Task: estimate the DFT-r2SCAN result for a (100)-oriented surface of BaNiSi (barium nickel silicide) in P4/nmm (film thickness 8.0 Å).
Answer: D(E) averaged from about 0.2 eV below to about 0.2 eV above E_F 0.699 states/eV per atom

Task: estimate the DFT-PBEsol result for Co substituting for Mn in zincblende manganese mononitride (site fraction 1/16) (remark: doubtful: the average over energy may be far from the value at the Fermi level itself, and can even change the other way).
Answer: D(E) averaged from about 0.4 eV below to about 0.4 eV above E_F 0.900 states/eV per atom

Q: What does PET-OMat-S (machine-learned potential) give for Ge substituting for In in L21 ErCu2In (site fraction 1/8)?
A: The substitution energy E_sub is 0.04 eV.

Q: What does DFT-PBEsol give for cotunnite hafnium dioxide in Pnma?
A: The cell length a is 5.527 angstrom, the unit-cell edge length b is 3.294 angstrom and the unit-cell edge length c is 6.453 angstrom.

Task: estimate the r²SCAN+D3(BJ)+SOC result for the (110) surface of BaHg2 in Imma (10.8 Å film).
Answer: electron work function 2.83 eV

Q: What does DFT-HSE06 give for Si substituting for P in a sheet of MgPSe3 (x_Si = 12.5%)?
A: The electron affinity (EA) is 6.45 eV.

Q: What does DFT-r2SCAN give for a neutral Zn-on-Sn antisite (site 2 of 2) in MgZnSn3O8 in Cm (26-atom cell, from the pure elements)?
A: The ΔE_f is 4.53 eV.

Q: What does MS1 give for neutral interstitial Y in CaYSc2Se4 (calcium yttrium scandium selenide) in P2/m (simulation box of 32 atoms)?
A: The D(E) averaged from about 0.4 eV below to about 0.4 eV above E_F is 0.499 states/eV per atom.

Q: What does DFT-PBEsol give for a (100)-oriented surface of Ba2HfSe4 (barium hafnium selenide) in I4/mmm (film thickness 7.7 Å)?
A: The electron affinity (EA) is 3.47 eV.

Q: What does MVS give for a (100)-oriented surface of VFePt2 intermetallic in Pmmn (film thickness 6.4 Å) (remark: doubtful)?
A: The electron work function is 4.81 eV.

Q: What does DFT-PBEsol give for Bi substituting for As (9-fold site) in HfCo6As4 (hafnium cobalt arsenide) in P-6m2 (site fraction 1/12)?
A: The D(E) averaged from about 0.4 eV below to about 0.4 eV above E_F is 0.750 states/eV per atom, the degree of spin polarisation around E_F is -2.86 %, the total magnetization of the cell is 1.654 μ_B and the maximum local spin moment is 0.279 μ_B.

Q: What does SCAN+rVV10 give for I substituting for Br in Cs2CuBrCl6 in I4/mmm (site fraction 1/4) (remark: doubtful: it includes the strain energy of another functional's geometry)?
A: The substitution energy E_sub is -0.17 eV.

Task: estimate the DFT (LDA) result for a (100)-oriented Sr2Cu2ZnO2S2 surface in I4/mmm (film thickness 6.0 Å).
Answer: electron affinity (EA) 3.89 eV

Task: estimate the v2-sregTM result for a thin film exposing the (0001) face of Ir2In3 intermetallic (roughly 11 Å in thickness, outermost In sites occupied by Cd).
Answer: D(E) averaged from about 0.2 eV below to about 0.2 eV above E_F 0.455 states/eV per atom

Q: What does DFT-PBEsol give for a (10-10)-oriented surface of YPtNi intermetallic in P-62m (film thickness 11.7 Å)?
A: The electron work function is 3.42 eV.

Task: estimate the DFT-r2SCAN result for ScTi2Al4 intermetallic in I4/mmm.
Answer: cell length a 6.730 angstrom and unit-cell edge length c 5.390 angstrom